Calculated properties

When SrLa2In9 intermetallic (P4/mmm) is calculated with r²SCAN, the width of the hyperbolic frequency range is 0.00 eV and the mean ε2 over 800–2500 nm (interband only, no Drude term) is 47. We ran r²SCAN on LaAg3Zn2 intermetallic (Cmcm) and found that its width of the hyperbolic frequency range is 0.00 eV and its mean ε2 over 800–2500 nm (interband only, no Drude term) is 47. We ran r²SCAN on HfTi2IrAu2Al3 (Amm2) and found that its width of the hyperbolic frequency range is 0.00 eV and its mean ε2 over 800–2500 nm (interband only, no Drude term) is 34. We ran r²SCAN on SrCa2Ga2 (P4/mbm) and found that its width of the hyperbolic frequency range is 0.00 eV and its mean ε2 over 800–2500 nm (interband only, no Drude term) is 23. We ran r²SCAN on PaHg (P-6m2) and found that its width of the hyperbolic frequency range is 0.00 eV and its mean ε2 over 800–2500 nm (interband only, no Drude term) is 62. We ran r²SCAN on Sc8PtGa2 intermetallic (C2/m) and found that its width of the hyperbolic frequency range is 0.00 eV and its mean ε2 over 800–2500 nm (interband only, no Drude term) is 37. When SrZnAl intermetallic (Pnma) is calculated with r²SCAN, the width of the hyperbolic frequency range is 0.00 eV and the mean ε2 over 800–2500 nm (interband only, no Drude term) is 26. We ran r²SCAN on Mg4ZnIn7 intermetallic (P-3m1) and found that its width of the hyperbolic frequency range is 0.00 eV and its mean ε2 over 800–2500 nm (interband only, no Drude term) is 70. We ran r²SCAN on Hf4GaC2Te (P-6m2) and found that its width of the hyperbolic frequency range is 0.00 eV and its mean ε2 over 800–2500 nm (interband only, no Drude term) is 33. When Mg4PtSn3 intermetallic (P4/mmm) is calculated with r²SCAN, the width of the hyperbolic frequency range is 0.00 eV and the mean ε2 over 800–2500 nm (interband only, no Drude term) is 40. We ran r²SCAN on ScZrTi intermetallic (P-3m1) and found that its width of the hyperbolic frequency range is 0.00 eV and its mean ε2 over 800–2500 nm (interband only, no Drude term) is 42. When Ag5Se2F2 (C2/m) is calculated with r²SCAN, the width of the hyperbolic frequency range is 0.21 eV and the mean ε2 over 800–2500 nm (interband only, no Drude term) is 6.1.